## Eu-doped m-Hf$_{0.5}$Zr$_{0.5}$O$_{2}$ (P21/c), 12.5 cat% Eu, with 3.12% compensating O vacancies, σ = 0, single SQS configuration, Hf$_{14}$Zr$_{14}$Eu$_{4}$O$_{62}$
r2SCAN+rVV10 results
effective coordination of Eu atoms: 6.7
d$_{mean}$(Eu), bond length: 2.321 angstrom
effective coordination of Hf atoms: 6.5
d$_{mean}$(Hf), bond length: 2.120 angstrom
effective coordination of Zr atoms: 6.5
d$_{mean}$(Zr), bond length: 2.138 angstrom